DFT results

1. Pd7 V5 in C2/m, (110) face, 10.3 Å thin film: GGA-PBEsol E_surf 2.50 J/m²
2. ordered LaZn₂Ga₀.₅Al₁.₅ in P4̄m2, neutral La vacancy (VLa), 30-atom supercell: HSE DOS within ~0.4 eV of E_F 0.288 states/eV per atom
3. Mg4SeSTe2 in I-4: HSE average volume per atom 28.6 Å³ per atom
4. cubic trihafnium tetranitride in I4̄3d, As on the N site (AsN), sublattice concentration 1/16: HSE12+SOC theoretical largest energy gap near the Fermi level 2.207 eV, theoretical gap between the highest occupied and lowest unoccupied levels 2.207 eV; vs experimental value: undoped Hf3N4 (cubic Th3P4 type, I-43d): band gap 1.8 eV (nearly direct; spectroscopy combined with theory, soft X-ray spectroscopy)
5. Ta6NbN7 in Amm2, neutral N vacancy (site 4 of 4), 28-atom cell: vdW-DF DOS within ~0.4 eV of E_F 0.209 states/eV per atom
6. Ga4 Rh1 in P4̄2₁c: optB88-vdW (remark: doubtful: it includes the strain energy of another functional's geometry) E_f -0.24 eV atom⁻¹
7. lithium niobite (LiNbO₂), As on the O site (AsO), sublattice concentration 1/16: GGA-PBEsol substitution energy 6.93 eV
8. Cd1 Pb2 S1 Se2 in I4mm, (100) face, 8.4 Å thin film: WC E_vac − E_VBM 4.81 eV
9. ordered GaP₀.₅As₀.₅, (0001)-oriented film, roughly 13 Å in thickness, outermost Ga sites occupied by In: LDA DOS within ~0.2 eV of E_F 0.709 states/eV per atom
10. Ge1 La1 P1 Pd1 in P4/nmm: HSE12s DOS within ~0.2 eV of E_F 0.382 states/eV per atom
11. Ni2InGa2 in P-3m1, (10-10) surface, 11.0 Å film: mBEEF (remark: doubtful: it includes the strain energy of another functional's geometry) E_surf 1.51 J/m²
12. Al5 Fe1 in P2₁/m, neutral Al vacancy (VAl) (site 4 of 4), supercell of 36 atoms, under iron-rich conditions: r²SCAN energy of formation 1.75 eV
13. L12 TaCo3 in Pm-3m, Si substituting for Co, 1 in 24: BEEF-vdW DOS within ~0.4 eV of E_F 0.963 states/eV per atom
14. Cd2 K2 O4 Sr1 in C2/m, (010) face, 5.6 Å thin film: MACE-MPA-0 (machine-learned potential) E_surf 0.61 J/m²
15. Y3RhIn3Ge2 in P-62m: PET-OMAD-S (machine-learned potential) average volume per atom 21.4 Å³ per atom
16. CaIrFeGe2 in I-4m2, (100) surface, 6.1 Å film: r²SCAN DOS within ~0.2 eV of E_F 0.341 states/eV per atom, electron spin polarization in an energy window around E_F -8.09 %, maximum site-projected spin moment 2.851 Bohr magnetons